First-principles data

Sr2HfGeO6 [Fm-3m] by r2SCAN+rVV10 => hole conductivity effective mass (directional harmonic mean) 1.176 mₑ, G$_{VRH}$ 116.5 GPa, aggregate Young's modulus Y (VRH) 290.9 GPa, C$_{11}$ 352.5 GPa, C$_{12}$ 112.7 GPa
orthorhombic tridymite (SiO$_{2}$) [C222$_{1}$], -1% biaxial strain in the (001) plane by PBE (remark: doubtful) => hole conductivity effective mass (directional harmonic mean) 2.410 mₑ
monoclinic ordered W$_{0.5}$Mo$_{0.5}$O$_{3}$ [P2$_{1}$], +2.25% uniaxial strain along [100], other dimensions held by PBEsol (remark: doubtful: a control may not isolate what it is meant to, or may not be quite as described) => hole conductivity effective mass (directional harmonic mean) 1.747 mₑ, E(ε) − E(0) 2.541 meV per atom, uniaxial stress (tension positive) 2.869 GPa
Pb3ZrHf2O9 [P4/mmm] by PBEsol (remark: doubtful) => hole conductivity effective mass (directional harmonic mean) 0.466 mₑ
monoclinic ordered InGa$_{0.5}$Al$_{0.5}$O$_{3}$ [Cm], +2% biaxial strain in the (001) plane by LDA => hole conductivity effective mass (directional harmonic mean) 3.026 mₑ
cubic ordered NaTa$_{0.5}$Nb$_{0.5}$O$_{3}$ [Fm$\bar{3}$m] by GLLB-SC (remark: doubtful) => hole conductivity effective mass (directional harmonic mean) 1.841 mₑ
tetragonal NbAlO$_{4}$ [P$\bar{4}$m2], at 20 GPa by LDA (remark: doubtful) => hole conductivity effective mass (directional harmonic mean) 1.104 mₑ
BaCaF4 [R-3m], +1.5% biaxial strain in the (11-20) plane, other dimensions held by PBE+D3 (remark: doubtful) => hole conductivity effective mass (directional harmonic mean) 3.572 mₑ